{"formula": "Ti3Ta2NbRu6", "sg": "P-3m1, no. 164", "xc": "LDA", "density of states within about 0.4 eV of the Fermi energy [states/eV per atom]": 1.097}
{"formula": "SrRhZn(100)", "sg": "P4/nmm, no. 129", "case": "6.7 Å thick film", "xc": "r²SCAN+rVV10+SOC", "vacuum work function [eV]": 3.26}